Computed values

rev-vdW-DF2 run on NH3 adsorbed on CH-precovered Ru(0001) with 9.8 CH per nm², slab area 1.02 × 10⁻¹⁴ cm² per cell finished: sum of net atomic Bader charges over the adsorbate = 0.15 e, adsorbate-induced work function change = -0.50 eV, highest harmonic wavenumber of the adsorbate = 3453 cm⁻¹
r²SCAN+rVV10 run on octamethylcyclotetrasiloxane adsorbed on α-cristobalite SiO2(101) with 4.9 single silanols per nm², molecularly adsorbed at 0.61 per nm² finished: adsorbate charge state from Bader charge analysis (net charge, electron gain negative) = 0.07 e, adsorbate-induced shift of the vacuum level = -0.80 eV